Simulation summary

1. elemental rhodium (Rh) (Fm-3m, no. 225), (111) cleavage with F occupying interstitial sites on the fracture plane, fluorine sheet concentration 4.0/nm², equivalent to 1 in every 4 primitive planar cells, neutral supercell, split at an interlayer distance of 2.19 Å: DFT (r2SCAN) (remark: r2SCAN probably overstates the clean faces' magnetism) traction (at a rigid opening of 0.25 Å) 16.2 GPa, traction (at a rigid opening of 0.38 Å) 17.7 GPa, traction (at a rigid opening of 0.45 Å) 17.5 GPa, traction (at a rigid opening of 0.65 Å) 14.9 GPa, traction (at a rigid opening of 0.9 Å) 11.6 GPa, traction (at a rigid opening of 1.4 Å) 6.28 GPa
2. CoSi2 (Fm-3m), cleavage through a sheet of Sn on Si sites in the (111) plane, fluorite-type structure, 2.05 Sn per nm² or 1 per 4 primitive cells of the plane, neutral cell, cut between atomic planes 1.53 Å apart, with Si outermost on both sides: DFT (r2SCAN) rigid separation energy (rigidly separated, far apart) 3.067 J/m²